{"formula": "Ta3Mn2Ag", "sg": "P4/mmm", "xc": "PET-OMat-S (machine-learned potential)", "lowest optical phonon frequency at Γ (imaginary shown as negative) [cm^-1]": 66.40}
{"formula": "tetragonal CsLiZnTe2", "sg": "I-4m2, tetragonal", "xc": "DFT (LDA)", "mh* (harmonic average over directions) [m0]": 0.401, "polycrystalline shear modulus in the Voigt-Reuss-Hill approximation [GPa]": 18.63, "aggregate Young's modulus Y (VRH) [GPa]": 46.59, "stiffness matrix element C11 [GPa]": 62.55, "stiffness matrix element C12 [GPa]": 14.80}
{"formula": "orthorhombic Ta3HfO8", "sg": "Cmmm, orthorhombic", "xc": "DFT-PBEsol", "energy relative to the I4/mmm ordering [meV atom⁻¹]": 0.510}
{"formula": "KBaHgSb", "sg": "P-43m", "xc": "DD-r2SCANH", "theoretical band gap [eV]": 1.29}